Calculated properties

- HCOOH adsorbed on fluorinated bixbyite Y2O3(111) with 3.1 bridging F per nm², associative (non-dissociative) adsorption at 0.52 nm⁻²: r²SCAN+rVV10 (remark: at best metastable, as a reacted form is lower in r2SCAN+rVV10) Q_Bader(adsorbate), net -0.26 e, change in vacuum level on adsorption 0.19 eV
- gas-phase ligand exchange AlF3 + Si(CH3)3(N(CH3)2) → Al(N(CH3)2)F2 + SiF(CH3)3: ωB97X-D3(BJ) length of the newly formed Al–N bond in the first product 1.75 Å, Mayer bond order of the new Al-N bond in the first product 1.23, first product's Hirshfeld charge on aluminum 0.73 e, newly formed Si–F bond distance in product 2 1.62 Å, Mayer bond index for the Si-F bond formed in the second product 1.07, Hirshfeld atomic charge of Si in the second reaction product 0.45 e
- amorphous In-Zn mixed oxide with a molar In-to-Zn ratio of 1:5, Zn atom (bonded to 4 O; 2.50 Å from the defect) at interstitial H (charge +1; as a hydroxyl; nearest metals Zn at 2.4 Å, Zn at 2.4 Å, Zn at 2.5 Å, Zn at 2.6 Å and Zn at 2.7 Å): HSE06 on r²SCAN geometries (remark: such values missed their lab check; a learned potential made the glass; includes a lasting rearrangement of the glass) QCC C_Q for Zn-67 -17.3 MHz
- interstitial O near the interfaces of HfO2 on an interfacial SiO2 layer on Si(001), 0.6 Å into the Si from interface 1, the upper (001) face of Si against SiO2, bonded to 2 Si at charge 0: TASK (remark: one site in one model; shallow levels aren't counted; the defect moves or rebonds away from this site) charge state stable for all Fermi levels in the Si band gap 0.00 e
- thermal ALD of W on W(110) using WCl5 and CH3CH2OH, doses: 10 Pa for 2 s then 100 Pa for 10 s, with 5 s purges: a mean-field microkinetic model on RPBE//rev-vdW-DF2 (worse than guessing on published processes) (remark: this model missed its lab check; etching, with solid WC favoured; that may be false, as this functional puts deposition too far uphill; etching may be this functional's error) net growth per cycle (GPC) of W at 400 °C -0.42 atoms/nm²
- gas-phase protolysis Sc(Me-amd)Cp2 + HCl → Sc(Me-amd)CpCl + CpH, Me-amd: N,N'-dimethylacetamidinate: transition-state theory with Eckart tunneling on ωB97M-V//ωB97X-D3(BJ) (remark: this method missed its lab check on rates; a lower saddle may exist) log10 per-collision reaction probability (HPL, 100 °C) -10.5, log10 per-collision reaction probability (HPL, 200 °C) -9.3, log10 per-collision reaction probability (HPL, 300 °C) -8.5, log10 per-collision reaction probability (HPL, 400 °C) -7.9
- CHCCCO* → CHCC* + CO* on Ir(100): rev-vdW-DF2 C–C distance at the transition state (breaking bond) 2.04 Å, magnitude of the imaginary frequency at the transition state in the rigid-slab approximation 382 cm⁻¹, net Bader charge of the adsorbate at the transition state -0.66 e, zero-point energy correction to the forward activation energy -0.05 eV
- gaseous SbO(OH)2, name: dihydroxooxoantimony: binary-encounter-Bethe (BEB) theory on G0W0 levels//ωB97X-D3(BJ) (remark: this method missed its lab check) maximum total electron-impact ionization cross section 9.43 Å²
- Al2O3 on the As-terminated (001) face of In0.5Ga0.5As, O atom (bonded to 3 Al at 1.84 to 1.89 Å; 2.5 Å from the defect's centre; 3.4 Å into the amorphous Al2O3 from the interface) at an O vacancy (charge 0; 1.0 Å into the amorphous Al2O3 from the interface) in a stack: HSE06 hybrid DFT (remark: one small model of the interface; the alloy is an ordered stand-in; includes a wider rearrangement of the stack) IAO atomic charge of oxygen in the electronic ground state -0.88 e
- amorphous HfO2 with a surface OH density of 6.7 nm⁻², band of the O-H stretch of hydrogen-bonded OH bonded to two Hf (one mode per cell) at the reacting site before the step O-H* + O-HfCl3* → (O)2HfCl2* + HCl (earlier: HfCl4 binds at O-H and loses Cl as HCl), simulation cell of 1.2 nm²: rev-vdW-DF2 (remark: one small patch, and a learned potential made the glass) average length of the bonds undergoing the stretching vibration 1.039 Å
- MgO (space group Fm-3m), Na on Mg's site next to Na on Mg's site, charge 0, spin 1, about D2h symmetry, nucleus: O with 4 Mg at 2.05 to 2.19 Å and 2 Na at 2.30 Å, with the most spin, mean of 2 alike: PBEsol on HSE06 geometries (remark: HSE06, which gave the structure, may spread the hole too far; not a gapped ground state in this method) isotropic part of the ¹⁷O hyperfine tensor -5.96 MHz, ¹⁷O dipolar hyperfine coupling T (A∥ = a_iso + 2T) -21.1 MHz, ¹⁷O quadrupolar coupling constant CQ -4.41 MHz, site spin magnetisation (Voronoi-cell integration) 0.378 electrons
- beta-Si3N4 (space group P6_3/m), complex formed by aluminum at the silicon position and aluminum at the silicon position, charge -1, spin 1/2, about Cs symmetry, nucleus: Al with 4 N at 1.81 to 1.87 Å, part of the defect, 1.87 Å from the atom with the most spin, mean of 2 alike: HSE06 hybrid DFT (remark: the isotropic part lacks core polarization) ²⁷Al Fermi contact coupling A_iso -23.5 MHz, ²⁷Al anisotropic hyperfine constant b (A∥ = a + 2b) 0.49 MHz
- luzonite Ga3AlAs4 (space group P-43m), interstitial N, an ordered alloy: HSE06 hybrid DFT (remark: a lower state may be missing; this method missed its lab check) (0/1−) defect level above the top of the valence band 0.81 eV, (0/1−) defect level below the bottom of the conduction band 0.86 eV
- amorphous oxide with a metal composition of In:Ga:Zn = 1:3:6, Ga atom (neighbours O at 1.80, 1.81, 1.85 and 1.86 Å; nearest metal Zn at 2.97 Å; 2.17 Å from the defect) at interstitial H (charge +1; as a hydroxyl; nearest metals Ga at 2.2 Å, Zn at 2.3 Å, Zn at 2.3 Å, Zn at 2.7 Å and Zn at 2.8 Å): LAK on r²SCAN geometries (remark: such values missed their lab check; a learned potential made the glass; includes a lasting rearrangement of the glass) ⁷¹Ga quadrupolar coupling constant C_Q 9.9 MHz, quadrupole asymmetry parameter η 0.76
- HfZrO4 (space group Pc), Mn on Hf's site, polar orthorhombic phase, Hf and Zr in alternate (001) planes, charge -2, spin 5/2, about C1 symmetry, nucleus: O with 1 Zr at 2.04 Å, 1 Hf at 2.06 Å and 1 Mn at 2.09 Å, 2.09 Å from the atom with the most spin: r²SCAN on HSE06 geometries ¹⁷O quadrupolar coupling constant CQ 1.25 MHz, site spin magnetisation (Voronoi-cell integration) 0.053 electrons
- InGaAs2, recoiling In atom, CuAu-ordered zinc blende structure, bonded to 4 As, 144-atom cell at 0 K, kicked about 3° off [100], 56° from pointing at a bonded neighbour, on a line that passes 1.9 Å from the As atom 4.5 Å ahead: r²SCAN molecular dynamics largest single-atom E_kin excluding the struck atom, following a recoil of 18.8 eV 4.7 eV, largest single-atom E_kin excluding the struck atom, following a recoil of 20.6 eV 6.1 eV